As on N's site next to interstitial N in wurtzite GaN (P63mc) was studied in hybrid DFT (HSE06) (remark: As_N–N_i(+3) has rearranged away from the named sites), where its association energy ((As_N–N_i)³⁺ from As_N⁺ + N_i²⁺, positive = bound) equals 1.62 eV. The Sr-Y pair (Sr_Hf–Y_Hf) in polar orthorhombic HfO2 (Pca21) was studied in DFT (r2SCAN), where its association energy ((Sr_Hf–Y_Hf)⁻ from Sr_Hf⁰ + Y_Hf⁻, positive = bound) equals 0.18 eV and its association energy ((Sr_Hf–Y_Hf)³⁻ from Sr_Hf²⁻ + Y_Hf⁻, positive = bound) equals -0.31 eV.